DFT results

formula; case; functional; mean distance from O to 2 Si neighbours (for the defect's O) [Å]
4H-silicon carbide; complex formed by an oxygen-for-carbon substitution and a titanium-for-silicon substitution, 4H host, defect with charge -1 and Cs point-group symmetry; PBEsol at r²SCAN's lattice; 1.699